{"formula": "CoGa2VTe6", "sg": "Pc", "xc": "r²SCAN+rVV10", "largest atomic magnetic moment [μ_B]": 2.19, "spontaneous magnetization [T]": 0.00, "magnitude of the spin polarisation of the Fermi-level density of states [%]": 0.00, "ferromagnetic stabilization energy relative to the lowest competing magnetic order [meV per magnetic atom]": -7}